## GaAlAsBi (R3m, No. 160), (11-20) surface plane, 12.6 Å thin film
LDA results
ionization energy: 4.61 eV

## ilmenite-type zinc metatitanate, (0001) surface plane, 9.2 Å thin film
HSEsol results
ionization energy: 7.46 eV

## monoclinic GaAlO3 (C2/m), (100) surface, 11.5 Å film
GGA-PBE results
ionization energy: 6.70 eV

## BiSbSTe2 (R3m, No. 160), two-dimensional (2D) nanosheet, thickness of 3 layers
r2SCAN+D3(BJ) results
remark: doubtful
ionization energy: 3.98 eV

## M'-yttrium orthotantalate, (0 1 0) surface plane, 10.8 Å thin film
HSE06@PBE results
ionization energy: 8.83 eV

## K2PtSi2 (P-3m1), (11-20) surface, 5.7 Å film
SCAN results
ionization energy: 3.02 eV

## Ga4PAs2Sb (Cm), (010) surface, 8.2 Å film
r²SCAN results
ionization energy: 5.20 eV

## BeHg2Zn2Te5 (R3m), (11-20) surface, 4.4 Å film
GGA-PBE results
ionization energy: 5.35 eV

## GaInAs2 (P3m1, No. 156), (11-20) surface plane, 8.3 Å thin film
GGA-PBEsol results
ionization energy: 5.14 eV

## GeSiO4 (P21/c, No. 14), (0 0 1) surface plane, 9.4 Å thin film
PBEsol+D3 results
ionization energy: 7.07 eV

## TiLaKO4 (P4/nmm, No. 129), (1 0 0) surface plane, 3.8 Å thin film
HSE06 results
ionization energy: 6.20 eV

## B2 muriate of potash, (1 1 0) surface plane, 7.9 Å thin film
r²SCAN results
ionization energy: 5.81 eV
observed: KCl (phase not stated): ionisation energy = 8.6 eV (valence band below vacuum level, electron absorption)

## xenotime-type lutetium(III) phosphate, (1 1 0) surface plane, 9.6 Å thin film
GGA-PBE results
ionization energy: 7.48 eV

## Sb4Se3Te3 (C2/m), (010) surface, 4.1 Å film
r²SCAN results
ionization energy: 5.25 eV

## magnesium titanium trioxide (C2/m, No. 12), (0 0 1) surface plane, 17.8 Å thin film
GGA-PBE results
ionization energy: 7.99 eV

## zinc-blende boron monophosphide (F-43m, No. 216), (1 1 0) surface plane, 8.0 Å thin film
revPBE results
ionization energy: 5.61 eV

## CaSrTe2 (P4/mmm, No. 123), (1 1 0) surface plane, 12.9 Å thin film
HSE06@PBE results
ionization energy: 5.04 eV

## Ga2AlP2Sb (P3m1), (11-20) surface, 8.1 Å film
GGA-PBE results
ionization energy: 5.02 eV

## BaSe2 (C2/c), (010) surface, 4.8 Å film
r²SCAN results
ionization energy: 5.47 eV

## Ba2Li2CS (P-6m2), (11-20) surface, 8.3 Å film
LDA results
ionization energy: 2.42 eV

## zinc-blende SnGe, (1 1 0) surface plane, slab thickness 10.8 Å, H-passivated
GGA-PBE results
ionization energy: 4.42 eV

## ZrHfS2Se2 (P2/m, No. 10), two-dimensional (2D) nanosheet, 1-layer slab
PBE+D3(BJ) results
ionization energy: 5.76 eV

## caesium chloride, slab cut parallel to the (110) plane, about 14 Å thick, with iodine in place of the outermost chlorine
r2SCAN+D4 results
ionization energy: 5.31 eV

## zinc-blende ZnSe (F-43m, No. 216), (1 1 0) surface plane, 8.0 Å thin film
PBE+D3 results
ionization energy: 5.86 eV
observed: ionisation energy = 6.82 eV ((110) face, photothreshold)